Computed values

compound  system  functional  remark  O K-edge absorption onset shift relative to the same atom without the defect [eV]  O K-edge absorption centroid shift relative to the same atom without the defect [eV]
amorphous InGaZnO4  O atom (neighbours Ga at 1.87 Å (which has 4 O), Zn at 1.93 Å (4 O), In at 2.08 Å (5 O); 2.76 Å from the defect) at an O vacancy (charge +2; the missing O was bonded to 2 In and 1 Zn; nearest metals Zn at 2.0 Å, In at 2.1 Å, In at 2.3 Å, Zn at 2.7 Å and Zn at 3.1 Å)  r²SCAN with half a core hole  such values missed their lab check; a learned potential made the glass  -0.22  -0.20
amorphous In2O3  O atom (of a hydroxyl; neighbours In at 2.18 Å (which has 5 O), In at 2.19 Å (5 O), In at 2.29 Å (7 O); H at 1.001 Å; 1.0 Å from the defect) at interstitial H (charge +1; as a hydroxyl; nearest metals In at 2.5 Å, In at 2.5 Å, In at 2.7 Å, In at 2.8 Å and In at 2.9 Å)  r²SCAN with a full core hole  such values missed their lab check; a learned potential made the glass  2.18  1.22
amorphous In-Zn oxide (In:Zn = 1:1)  O atom (neighbours Zn at 1.97 Å (which has 3 O), In at 2.12 Å (5 O), In at 2.23 Å (5 O), In at 2.27 Å (6 O); 2.7 Å from the defect) at an O vacancy (charge +2; the missing O was bonded to 2 In and 2 Zn; nearest metals Zn at 2.3 Å, In at 2.5 Å, In at 2.7 Å, Zn at 3.1 Å and Zn at 3.2 Å)  LAK with a full core hole on r²SCAN geometries  such values missed their lab check; a learned potential made the glass  -0.19  0.00
amorphous indium zinc oxide with an atomic In:Zn ratio of 1:3  O atom (of a hydroxyl; neighbours Zn at 1.99 Å (which has 4 O), Zn at 2.01 Å (4 O), Zn at 2.02 Å (4 O); H at 0.995 Å; 1.0 Å from the defect) at interstitial H (charge +1; as a hydroxyl; nearest metals Zn at 2.5 Å, Zn at 2.5 Å, Zn at 2.5 Å, Zn at 2.6 Å and Zn at 2.7 Å)  LAK with a full core hole on r²SCAN geometries  such values missed their lab check; a learned potential made the glass  2.06  1.27
a-In–Ga–Zn–O with cation ratio In:Ga:Zn = 5:1:3  O atom (neighbours Zn at 1.88 Å (which has 4 O), Zn at 1.91 Å (4 O), In at 2.07 Å (5 O); 3.73 Å from the defect) at an O vacancy (charge 0; the missing O was bonded to 3 In; nearest metals In at 2.0 Å, Zn at 2.2 Å, In at 2.4 Å, In at 2.5 Å and In at 2.9 Å)  r²SCAN with a full core hole  such values missed their lab check; a learned potential made the glass; the structure isn't a minimum in HSE06; it may ionize in a larger cell  -0.37  0.08
a-In–Ga–Zn–O with cation ratio In:Ga:Zn = 4:2:3  O atom (neighbours Ga at 1.81 Å (which has 4 O), Ga at 1.85 Å (4 O), Zn at 2.13 Å (4 O), In at 2.35 Å (6 O); 3.1 Å from the defect) at an O vacancy (charge +2; the missing O was bonded to 1 In, 1 Ga and 2 Zn; nearest metals Zn at 2.3 Å, Zn at 2.3 Å, Ga at 2.9 Å, Ga at 3.2 Å and In at 3.7 Å)  r²SCAN with half a core hole  such values missed their lab check; a learned potential made the glass; includes a lasting rearrangement of the glass  0.10  -0.08
a-In–Ga–Zn–O with cation ratio In:Ga:Zn = 2:1:2  O atom (of a hydroxyl; neighbours Ga at 1.91 Å (which has 4 O), Zn at 2.08 Å (5 O), In at 2.57 Å (6 O); H at 0.997 Å; 1.0 Å from the defect) at interstitial H (charge +1; as a hydroxyl; nearest metals Ga at 2.3 Å, Ga at 2.5 Å, Zn at 2.7 Å, Ga at 3.3 Å and In at 3.3 Å)  r²SCAN with half a core hole  such values missed their lab check; a learned potential made the glass; includes a lasting rearrangement of the glass  1.35  1.31
a-In–Ga–Zn–O with cation ratio In:Ga:Zn = 1:1:2  O atom (of a hydroxyl; neighbours Ga at 1.91 Å (which has 4 O), Zn at 2.00 Å (4 O); H at 0.968 Å; 0.97 Å from the defect) at interstitial H (charge +1; as a hydroxyl; nearest metals Ga at 2.4 Å, Zn at 2.5 Å, Ga at 3.2 Å, In at 3.3 Å and In at 3.6 Å)  LAK with a full core hole on r²SCAN geometries  such values missed their lab check; a learned potential made the glass  2.01  0.92
a-In–Ga–Zn–O with cation ratio In:Ga:Zn = 1:3:2  O atom (neighbours Ga at 1.90 Å (which has 4 O), Ga at 2.04 Å (5 O), Zn at 2.05 Å (4 O); 2.38 Å from the defect) at an O vacancy (charge +2; the missing O was bonded to 2 In, 1 Ga and 1 Zn; nearest metals In at 2.1 Å, Ga at 2.2 Å, Zn at 2.5 Å, Zn at 3.6 Å and In at 3.6 Å)  LAK with a full core hole on r²SCAN geometries  such values missed their lab check; a learned potential made the glass  -0.17  -0.67
amorphous Ga2O3  O atom (neighbours Ga at 1.84 Å (which has 4 O), Ga at 1.87 Å (4 O), Ga at 2.08 Å (5 O); 3.33 Å from the defect) at an O vacancy (charge +2; the missing O was bonded to 3 Ga; nearest metals Ga at 2.2 Å, Ga at 2.3 Å, Ga at 2.7 Å, Ga at 3.3 Å and Ga at 3.8 Å)  r²SCAN with half a core hole  such values missed their lab check; a learned potential made the glass  0.48  -0.07
a-In–Ga–Zn–O with cation ratio In:Ga:Zn = 5:1:6  O atom (of a hydroxyl; neighbours In at 2.15 Å (which has 5 O), In at 2.20 Å (6 O), Zn at 2.27 Å (5 O); H at 0.973 Å; 0.97 Å from the defect) at interstitial H (charge +1; as a hydroxyl; nearest metals Zn at 2.3 Å, In at 2.4 Å, In at 2.5 Å, Zn at 2.6 Å and In at 3.0 Å)  LAK with a full core hole on r²SCAN geometries  such values missed their lab check; a learned potential made the glass  2.24  0.87
amorphous In-Ga-Zn oxide (In:Ga:Zn = 2:1:1)  O atom (of a hydroxyl; neighbours Ga at 2.12 Å (which has 6 O), In at 2.18 Å (6 O), In at 2.33 Å (6 O); H at 0.978 Å; 0.98 Å from the defect) at interstitial H (charge +1; as a hydroxyl; nearest metals In at 2.6 Å, In at 2.8 Å, Ga at 2.8 Å, In at 2.9 Å and Ga at 3.1 Å)  r²SCAN with half a core hole  such values missed their lab check; a learned potential made the glass  2.30  1.26
a-In–Ga–Zn–O with cation ratio In:Ga:Zn = 4:1:1  O atom (of a hydroxyl; neighbours In at 2.22 Å (which has 6 O), In at 2.28 Å (5 O), In at 2.30 Å (5 O); H at 1.007 Å; 1.01 Å from the defect) at interstitial H (charge +1; as a hydroxyl; nearest metals In at 2.7 Å, Ga at 2.7 Å, In at 2.7 Å, In at 2.8 Å and In at 2.9 Å)  r²SCAN with half a core hole  such values missed their lab check; a learned potential made the glass  1.89  1.44
a-In–Ga–Zn–O with cation ratio In:Ga:Zn = 3:1:1  O atom (neighbours Ga at 1.89 Å (which has 4 O), Zn at 1.97 Å (3 O), Zn at 2.09 Å (5 O), In at 2.16 Å (5 O); 2.58 Å from the defect) at an O vacancy (charge +2; the missing O was bonded to 2 In and 2 Zn; nearest metals In at 2.2 Å, In at 2.3 Å, Zn at 2.4 Å, Zn at 2.8 Å and Zn at 3.0 Å)  LAK with a full core hole on r²SCAN geometries  such values missed their lab check; a learned potential made the glass  -0.26  -0.10